an As dangling bond (backed by two Ga and one As) with O in place of the As near the interface of Al2O3 on As-terminated GaAs(001), 1.2 Å into the GaAs from interface 2, the lower As-terminated (001) face of GaAs against Al2O3 | r2SCAN (remark: one site in one model; one charge is only metastable; a nearby site is lower; a lower state of another sort isn't counted; includes a wider rearrangement of the stack; the same calculation in HSE06 missed its lab check) | defect transition level (0/-1) above EV of GaAs -0.10 eV
V_Ga near the HfO2/(110)-oriented GaAs interface, GaAs side of interface 2, 5.0 Å in, lower GaAs (110) face against HfO2, 4 As first neighbours | HISS (remark: one site in one model; one charge is only metastable; the defect moves or rebonds away from this site; the same calculation in HSE06 missed its lab check) | defect transition level (+2/+1) above EV of GaAs -0.17 eV